First-principles data

At the r²SCAN-D4//ωB97X-D3(BJ) level, Al(CH<sub>3</sub>)<sub>2</sub>Cl + Si<sub>2</sub>H<sub>6</sub> → Al(SiH<sub>3</sub>)(CH<sub>3</sub>)<sub>2</sub> + SiH<sub>3</sub>Cl (silylation, gas phase) (remark: not checked against measurements) shows an activation enthalpy ΔH‡ at 298 K for the singlet pathway from isolated reactants of 128.8 kJ/mol.

According to DFT (PBEsol), the band of the antisymmetric N-H stretch of weakly hydrogen-bonded NH2 bonded to Al (6 modes per cell) on (10-10) surface of AlN with one NH<sub>2</sub> group bonded to each outermost aluminum and one hydrogen atom to each outermost nitrogen (0.9 nm² cell) (remark: not checked against measurements; rough, from few k-points) has an absolute IR intensity A per cell (E ∥ surface, both directions summed) of 140 km/mol.

At the r2SCAN meta-GGA level, As on the Si site in β-silicon nitride (space group P6<sub>3</sub>/m, No. 176) (net spin 1 μB at charge -2 and 0 μB at charge -3) (remark: it has rearranged away from the named sites; one charge is never the lowest (negative U); this method missed its lab check) shows an ε(2-/3-) − E<sub>v</sub> of 4.18 eV and an E<sub>c</sub> − ε(2-/3-) of 0.81 eV.

According to DD-PBE0 on HSE06 geometries, the Ga vacancy next to Hf on the In site in IGZO (InGaZnO<sub>4</sub>) (space group P2/m, No. 10) (Ga and Zn ordered in rows, charge -1, spin 1/2, on the In site with 6 O at a mean 2.19 Å, about C1 symmetry, nucleus: Ga with 5 O at 1.80 to 2.17 Å, 2.17 Å from the atom with the most spin) has a ⁶⁹Ga nuclear quadrupole coupling eQV_zz/h of -21.2 MHz and an integrated spin magnetization in the atom's Voronoi volume of -0.005 electrons.

According to r²SCAN+rVV10, anatase-phase TiO<sub>2</sub> with 1 Ti replaced by Bi and 1 O replaced by F in a cell of 8 formula units (lowest arrangement found, stress-free, space group Cm) (remark: not checked against measurements) has a smallest unit-cell parameter of 3.774 Å, a middle value of the three lattice constants of 3.799 Å, a maximum cell edge length, max(a, b, c) of 10.235 Å, a volume per f.u. of 36.69 Å³ and a maximum displacement from an ideal lattice site of 0.79 Å.

At the PBE0-D3(BJ) on a saddle from the learned potential OrbMol-v2 level, the gas-phase oxidative addition W(CO)5 + N2H4 → W(NH2)2(CO)5 (remark: not checked against measurements; DFT didn't confirm this saddle) shows an electronic energy of the singlet transition state relative to the separated reactants of 143.8 kJ/mol.

At the RPBE//rev-vdW-DF2 level, the reaction MoI* + H* → Mo* + HI* on Si-terminated hexagonal MoSi2(10-11) (remark: this method puts whole depositions too far uphill) shows a ΔE<sub>r</sub> (each adsorbed species calculated separately) of 2.31 eV.

According to transition-state theory on optB88-vdW//r²SCAN+rVV10, the reaction [C2H6N]* + Mo(PhEt)2 → [C2H6N]Mo(PhEt)* + PhEt (Mo(PhEt)2 = bis(ethylbenzene)molybdenum) at a full inhibitor layer of bis(dimethylamino)dimethylsilane (bound by SiMe2(NMe2)2 → SiC4H12N* + C2H6N*; 1.1 per nm²) on clean TiN(100) (1.78 nm² cell, gas at 10 Pa) (remark: not checked against measurements; from a constrained structure, not a true saddle; the true top may be higher; with estimated vibrations) has a log10 k<sub>fwd</sub> (k<sub>fwd</sub> in s⁻¹, adsorbed reactant) at 250 °C of -7.3.

At the r²SCAN on r²SCAN+rVV10 geometries level, an O atom (bonded to C and Hf; one of 2 alike) of intact adsorbed Hf(OMe)4 on 0.5 ML O(3-fold hollow)/Mo(110)-(2×1) (coverage 0.89 per nm²) (remark: the hole is probably overscreened in this small cell) shows a Bader charge of O with the core hole (hole charge included) of -0.70 e and a ΔN<sub>Bader</sub> of the adsorbate (core-hole state minus ground state, overestimates charge transfer) of 0.36.

At the RPBE-D3//r²SCAN+rVV10 level, atomic O adsorbed on hydroxylated monoclinic HfO2(-111), with 2.3 terminal OH, 2.3 bridging OH and 2.3 H2O per nm² (coverage 0.76 per nm²) (remark: not checked against measurements) shows a binding energy to the surface (negative if bound) of -2.22 eV and an adsorption energy referenced to half a gas-phase O<sub>2</sub> molecule of 0.68 eV.

At the DFT (PBEsol) level, Ti at the coincidence interface of Ru(0001) with Ti(0001) (one solute atom per 1.01 nm², matched at 16:13 surface cells, rotated by 13.9°, Ti strained by 2.2% and 2.2%) (remark: not checked against measurements; an idealized interface, with no sites tried inside the Ti) shows a minimum segregation energy over all sites, relative to a substitutional site in bulk Ru (negative if bound) of -0.27 eV.

At the transition-state theory on r²SCAN+rVV10 level, the reaction Ru(tmm)(CO)3 → C7H5O3Ru* + H* (by C-H scission; Ru(tmm)(CO)3 = tricarbonyl(trimethylenemethane)ruthenium) at a full inhibitor layer of bis(dimethylamino)dimethylsilane (bound by SiMe2(NMe2)2 → SiC6H17N2* + ½ H2; 1.9 per nm²) on pristine Ru(0001) (1.57 nm² cell, gas at 10 Pa) (remark: not checked against measurements; an unconfirmed saddle; the inhibitors move aside, over an unknown barrier; with estimated vibrations) shows an Arrhenius activation energy for reaction from the adsorbed state (250 °C) of 0.68 eV, a log10 of the attempt frequency for reaction from the adsorbed state in s⁻¹ at 250 °C of 12.5, a log10 k<sub>fwd</sub> (k<sub>fwd</sub> in s⁻¹, adsorbed reactant) at 250 °C of 5.9, a log10 of the back-reaction rate constant in s⁻¹ at 250 °C of 5.9 and a log10 of the reactive sticking probability at 250 °C of -7.9.

At the ωB97M-V/SMD//B3LYP-D4 level, HCl-mediated Ge–O bond scission in the GeO<sub>2</sub> model cluster GeCl<sub>3</sub>-OGeH<sub>3</sub> in water (3 further explicit waters, etchant at 1 mol/L, its parts already together, associative path) (remark: this method missed its lab check) shows a Gibbs energy of activation at 25 °C taken as the largest increase from the reactants or any preceding minimum of 52.2 kJ/mol and a base-10 logarithm of the per-bond Eyring rate in s⁻¹ at 25 °C and a pre-associated etchant concentration of 1 mol L⁻¹ of 3.7.

According to DD-PBE0 on HSE06 geometries, an In-vacancy complex in diamond cubic silicon (charge 0, spin 1/2, about C2h symmetry, nucleus: In with 6 Si at 2.85 to 2.87 Å, part of the defect, 2.85 Å from the atom with the most spin) (remark: sensitive to the k-mesh) has an integrated spin magnetization in the atom's Voronoi volume of 0.001 electrons.

According to r²SCAN ΔSCF on r²SCAN+rVV10 geometries, a Si atom (in H5Si2; bonded to 3 H and Si) of reacted Si2H6 (split into H5Si2 (on O) and H (on Al)) on bare α-Al2O3(0001) (coverage 0.73 per nm²) (remark: not checked against measurements; other products may be lower) has a ΔE<sub>B</sub>(Si 2p3/2) relative to Si coordinated by 3 H and one Si in Si<sub>2</sub>H<sub>6</sub> gas of -0.35 eV, an initial-state Si 2p3/2 binding energy shift with respect to Si bound to 3 H and another Si in gaseous Si<sub>2</sub>H<sub>6</sub> of 0.89 eV and a core-hole screening contribution to the Si 2p3/2 binding energy shift with respect to Si bound to 3 H and another Si in gaseous Si<sub>2</sub>H<sub>6</sub> of -1.24 eV.

At the transition-state theory on rev-vdW-DF2//r²SCAN+rVV10 level, the reaction O-H* + Mo(NtBu)2(NMe2)2 → O-Mo(NtBu)(NHtBu)(NMe2)2* (addition across a double bond) on α-cristobalite SiO2(101) with 4.9 single silanols per nm² (1.63 nm² cell) (remark: not checked against measurements) shows a log10 k (s⁻¹) for barrier crossing from the adsorbed state, 100 °C of 9.2, a log10 k (s⁻¹) for barrier crossing from the adsorbed state, 200 °C of 10.0, a log10 k (s⁻¹) for barrier crossing from the adsorbed state, 300 °C of 10.4 and a log10 k (s⁻¹) for barrier crossing from the adsorbed state, 400 °C of 10.8.